Calculated properties

- cubic perovskite BaGeO3 (Pm-3m), initial space group: Pm-3m: WC mean atomic volume 12 A^3/atom